DFT results

Q: What does r2SCAN-L give for a neutral In vacancy (site 5 of 7) in ordered In0.875Al0.125As (space group #160) (periodic cell with 48 atoms)?
A: The calculated occupied-unoccupied gap is 0.000 eV.

Task: estimate the DFT-PBEsol result for a neutral Se vacancy (site 2 of 5) in ordered Hg0.4Zn0.6Se (space group #8) (30 atoms per supercell, pure elements as reference).
Answer: formation enthalpy 1.41 eV